DFT results

Bi2Sb2Te3Se3, sheet | LAK | ionization potential (IP) 5.36 eV
monoclinic GaAlO3 [C2/m], (001) surface, 11.0 Å film | DFT-LDA | ionization potential (IP) 7.10 eV
GeSi3 [R3m], (11-20) surface, 5.8 Å film, hydrogen-capped | r²SCAN | ionization potential (IP) 4.92 eV
rock-salt CsCl(001), d_slab = 6.9 Å | HSE06@PBE | ionization potential (IP) 6.76 eV [measured: CsCl (Pm-3m): ionisation energy 7.71 eV (photoelectric threshold)]
Ge2BiSb3Te8 [Cm], sheet, 1 layer | rev-vdW-DF2 (remark: doubtful) | ionization potential (IP) 4.80 eV
SnSSe, sheet | MS2 (remark: doubtful) | ionization potential (IP) 6.52 eV
GaInCu2O4(10-10) [#164], d_slab = 10.9 Å | revPBE+D3(BJ) | ionization potential (IP) 4.81 eV
CdGeBr2Cl4, sheet | HSEsol | ionization potential (IP) 8.29 eV